crystal & case & functional & remark & result \\
\hline
In vacancy near the interface of pseudomorphic In0.5Ga0.5As on InP(001) & 6.7 Å into the InP from interface 1, at a site bonded to 4 P & DFT-HSE06 & one site in one model; one charge is only metastable; the defect moves or rebonds away from this site; this method missed its lab check & thermodynamic charge-state transition energy (+2/+1) from the valence band top of InP -0.03 eV; Ec − E(+2/+1), InP 1.35 eV; thermodynamic charge-state transition energy (+1/0) from the valence band top of In0.5Ga0.5As 0.84 eV; Ec − E(+1/0), In0.5Ga0.5As -0.32 eV; thermodynamic charge-state transition energy (+1/0) from the valence band top of InP 1.30 eV; Ec − E(+1/0), InP 0.02 eV \\
oxygen vacancy with F added, close to the interface between Al2O3 and In-terminated InP(001) & 0.1 Å into the amorphous Al2O3 from interface 1, the upper cation-terminated (001) face of InP against Al2O3 & TASK & one site in one model; one charge is only metastable; includes a wider rearrangement of the stack; the same calculation in HSE06 missed its lab check & thermodynamic charge-state transition energy (0/-1) from the valence band top of InP 2.04 eV \\
oxygen vacancy near the interface between HfO2 and In-terminated InP(001) & 0.3 Å into the amorphous HfO2 from interface 1, the upper cation-terminated (001) face of InP against HfO2, at a site bonded to 1 Hf + 2 In & HISS & one site in one model; includes a wider rearrangement of the stack; not converged with the cell's size; a lower structure may be missing; the same calculation in HSE06 missed its lab check & thermodynamic charge-state transition energy (+2/0) from the valence band top of InP 1.54 eV \\